Crystal	System	Functional	Remark	Result
amorphous In-Zn oxide (In:Zn = 2:1)	96 O atoms, defect-free, quenched sample 7	r2SCAN with semicore states	such values missed their lab check; a learned potential made the glass	mean absolute ¹⁷O quadrupolar coupling constant C_Q over all sites 2.74 MHz; mean absolute ¹⁷O quadrupolar coupling constant C_Q over the 20 sites coordinated by 3 metal atoms 4.07 MHz; mean absolute ¹⁷O quadrupolar coupling constant C_Q over the 76 sites coordinated by 4 metal atoms 2.39 MHz
a-In–Ga–Zn–O with cation ratio In:Ga:Zn = 10:1:1	105 O atoms, quenched, defect-free, sample ID 5	r2SCAN with semicore states	such values missed their lab check; a learned potential made the glass	mean absolute ¹⁷O quadrupolar coupling constant C_Q over all sites 3.31 MHz; mean absolute ¹⁷O quadrupolar coupling constant C_Q over the 40 sites coordinated by 3 metal atoms 4.48 MHz; mean absolute ¹⁷O quadrupolar coupling constant C_Q over the 64 sites coordinated by 4 metal atoms 2.59 MHz
amorphous In-Ga oxide (In:Ga = 1:5)	108 O atoms, defect-free, quenched sample 4	LAK on r2SCAN geometries	such values missed their lab check; a learned potential made the glass	mean absolute ¹⁷O quadrupolar coupling constant C_Q over all sites 4.50 MHz; mean absolute ¹⁷O quadrupolar coupling constant C_Q over the 4 sites coordinated by 2 metal atoms 5.58 MHz; mean absolute ¹⁷O quadrupolar coupling constant C_Q over the 91 sites coordinated by 3 metal atoms 4.75 MHz; mean absolute ¹⁷O quadrupolar coupling constant C_Q over the 13 sites coordinated by 4 metal atoms 2.46 MHz
amorphous In2O3	108 O atoms, defect-free, quenched sample 6	LAK on r2SCAN geometries	such values missed their lab check; a learned potential made the glass	mean absolute ¹⁷O quadrupolar coupling constant C_Q over all sites 2.82 MHz; mean absolute ¹⁷O quadrupolar coupling constant C_Q over the 31 sites coordinated by 3 metal atoms 4.41 MHz; mean absolute ¹⁷O quadrupolar coupling constant C_Q over the 76 sites coordinated by 4 metal atoms 2.18 MHz
a-In–Ga–Zn–O with cation ratio In:Ga:Zn = 3:2:1	102 O atoms, quenched, defect-free, sample ID 6	LAK on r2SCAN geometries	such values missed their lab check; a learned potential made the glass	mean absolute ¹⁷O quadrupolar coupling constant C_Q over all sites 3.67 MHz; mean absolute ¹⁷O quadrupolar coupling constant C_Q over the 56 sites coordinated by 3 metal atoms 4.68 MHz; mean absolute ¹⁷O quadrupolar coupling constant C_Q over the 44 sites coordinated by 4 metal atoms 2.46 MHz
indium gallium oxide (amorphous, 1 In per 2 Ga)	108 O atoms, quenched, defect-free, sample ID 3	LAK on r2SCAN geometries	such values missed their lab check; a learned potential made the glass	mean absolute ¹⁷O quadrupolar coupling constant C_Q over all sites 4.04 MHz; mean absolute ¹⁷O quadrupolar coupling constant C_Q over the 78 sites coordinated by 3 metal atoms 4.68 MHz; mean absolute ¹⁷O quadrupolar coupling constant C_Q over the 30 sites coordinated by 4 metal atoms 2.38 MHz